[HSE06 hybrid DFT] monoclinic HfO2 (P21/c), In on Hf's site, charge +1, spin 1, about C1 symmetry, nucleus: Hf with 7 O at 2.04 to 2.20 Å, 2.14 Å from the atom with the most spin (remark: a lower, rearranged state exists; the isotropic part lacks core polarization): principal component of A(¹⁷⁷Hf) with the smallest absolute value = -8.69 MHz, principal component of A(¹⁷⁷Hf) with the second-largest magnitude = -9.35 MHz, largest-magnitude principal value of the ¹⁷⁷Hf hyperfine tensor = -10.1 MHz